First-principles data

crystal, space group, system, theory, remark, result
Ge4S2SeTe, R3m, "(11-20) surface plane, thickness t = 9.8 Å", r²SCAN, -, E_vac − E_VBM 5.1 eV
MnGeN2 (manganese germanium nitride), Pna2_1, "Sb-on-Ge substitution, 1/8 substitution", r²SCAN, -, cell parameter a 5.468 Å; unit-cell edge length b 6.666 Å; unit-cell parameter c 5.325 Å; average distance from the dopant site to its 4 nearest neighbors 2.098 Å; relative change in mean atomic volume 2.487 %
Cs2GeBr6, Fm-3m, "neutral missing Ge atom, 36-atom cell, chemical potentials of the pure elements", PBEsol+D3(BJ), doubtful: it includes the strain energy of another functional's geometry, defect formation energy 4.9 eV
La4AuBr5, C2/m, "(010) surface plane, thickness t = 6.1 Å", r²SCAN, -, surface energy 0.5 J/m²
ZrTa2Pt2Se10, P3m1, -, rVV10, -, N(E) within ~0.4 eV of EF 0.357 states/eV per atom
Cd2HgTe3, P3m1, "neutral H interstitial, 36-atom cell, from the pure elements", SevenNet-l3i5 (machine-learned potential), -, defect formation energy 0.7 eV
ScInN2, R3m, "S substituting for N (site 2 of 8), 1 in 24", LDA, doubtful: it includes the strain energy of another functional's geometry, ΔE_sub 1.1 eV
Bi3AsSe3, P2_1/m, "Te-on-Se substitution (site 1 of 3), 1/12 substitution", rSCAN, doubtful: it includes the strain energy of another functional's geometry, ΔE_sub 0.3 eV
IrRh2Ni2Al5, R3m, "(11-20) surface plane, thickness t = 8.3 Å", HSE, -, WF 5.0 eV
Mg3Cd2ZnTe6, P-4m2, "As-on-Te substitution (site 2 of 3), 1/24 substitution", HSE, -, calculated gap between the highest occupied and lowest unoccupied levels 0.000 eV
Y2BiO2, I4/mmm, "Hf-on-Bi substitution, 1/5 substitution", AM05, -, N(E) within ~0.4 eV of EF 0.270 states/eV per atom
RhAl8, I4/mmm, "(110) surface, 11.9 Å film", SevenNet-l3i5 (machine-learned potential), -, surface energy 0.7 J/m²